Simulation summary

Ni4Co4Si3Ge (Pm) | DFT-r2SCAN | mean Ni–neighbor distance (13 nearest neighbors): 2.527 Å
NiPtAl (Pnma) | DFT-r2SCAN | mean Ni–neighbor distance (13 nearest neighbors): 2.696 Å